LaPd2Sn2 in P4/nmm was studied in r2SCAN, where its net magnetic moment μ equals 0.00 μB/atom.

Ti2Ga in P6_3/mmc was studied in r2SCAN, where its net magnetic moment μ equals 0.25 μB/atom.

Na2UO4 (sodium monouranate) in Pbam was studied in r2SCAN, where its net magnetic moment μ equals 0.00 μB/atom.

Within r2SCAN, CuP2O6 (copper metaphosphate) in I-42d (remark: the magnetic order is undecided) is found to have a net magnetic moment μ of 0.11 μB/atom.

Rb4Na15LiO10 in C2 was studied in r2SCAN, where its net magnetic moment μ equals 0.00 μB/atom.

Ba2CrNpO6 in P4/mmm was studied in r2SCAN, where its net magnetic moment μ equals 0.00 μB/atom.

Na3Tl2Pb2F9 in C2/m was studied in r2SCAN, where its net magnetic moment μ equals 0.00 μB/atom.

Within PBE, ErRh4B4 in P42/nmc (remark: 4f moments left out) is found to have a net magnetic moment μ of 0.00 μB/atom. Experiment gives it a saturation moment per atom of 0.944 μB (single crystal, saturation magnetization).